* hydroxylated (101) face of α-cristobalite SiO<sub>2</sub> with 4.9 OH nm⁻² present as single silanols, gain peak (mostly the rock of CH3 bonded to C) in the infrared difference spectrum (after less before, reacting groups only, field normal to the surface, 20 cm-1 line width) of the step O-H* + Hf(NEtMe)4 → O-Hf(NEtMe)3* + HNEtMe, simulation cell of 1.6 nm²: r2SCAN+rVV10 (remark: such values missed their lab check in r2SCAN+rVV10; the product may have lower forms) harmonic vibrational wavenumber ν̃ 1071 cm^-1